Computed values

r²SCAN run on amorphous In-Ga-Zn-O (In:Ga:Zn = 1:1:2), Ga atom (bonded to 4 O; 3.70 Å from the defect) at an O vacancy holding two H (charge 0; as two H on metals; the missing O was bonded to 2 In and 2 Zn; nearest metals Zn at 1.8 Å, In at 2.2 Å, In at 2.4 Å, Zn at 2.6 Å and Ga at 3.3 Å) (remark: not checked against measurements; a learned potential made the glass; with the core hole its sign may differ) finished: ΔE_B(Ga 1s, initial state) with respect to the pristine-film Ga average = 0.31 eV, Ga 1s binding energy shift in the initial-state approximation, relative to the same atom without the defect = -0.09 eV
r²SCAN run on Si (space group Fd-3m, cubic), interstitial Mg at the perfect screw dislocation, Burgers vector 1/2⟨110⟩, line along ⟨110⟩, core structure: glide set, reconstructed with a double period, one defect per 15.4 Å of line (remark: an electronic state is unsure) finished: nearest-neighbor distance of Mg in bulk, q = +2 = 2.50 Å, q_Löwdin(Mg), bulk, defect charge +2 = 1.61 e
r²SCAN run on ordered Hf0.5Zr0.5O2 (space group P-1, triclinic), Co_{Zr}, chemically ordered alloy (remark: this charge state isn't settled) finished: Bader charge of the Co atom in charge state 0 = 1.67 e
r²SCAN run on amorphous In-Ga-Zn-O (In:Ga:Zn = 2:1:2), O atom (bonded to 3 In and 1 Zn; 3.16 Å from the defect) at interstitial H (charge -1; as H on metal; nearest metals In at 1.8 Å, In at 2.0 Å, Zn at 2.4 Å, Zn at 2.7 Å and In at 3.2 Å) (remark: such values missed their lab check; a learned potential made the glass; usually not the lowest form at this charge) finished: ¹⁷O quadrupole coupling C_Q (eQV_zz/h) = 1.59 MHz, η (EFG) = 0.73